Calculated properties

Q: What does PBE give for the Ce_La defect (7-fold site) in lanthanum dititanate (La2Ti2O7) (Cmc2_1) (1 in 8)?
A: The total spin moment ms of the cell is 0.999 μ_B and the highest spin moment of any atom is 0.734 μ_B.

Task: estimate the SCAN result for the Cl_Se defect (6-fold site) in a sheet of bismuth selenide (Bi2Se3) (under +1% of biaxial strain in its plane, 4.76% Cl).
Answer: workfunction 4.4 eV

Task: estimate the r2SCAN result for the (11-20) SnSiGe2 surface (R3m) (4.1 Å film, hydrogen-capped).
Answer: ionisation energy 5.1 eV

Q: What does PBE give for the C_N defect in 3C-aluminum nitride (1 in 27)?
A: The total spin moment ms of the cell is 1 μ_B and the highest spin moment of any atom is 0.331 μ_B.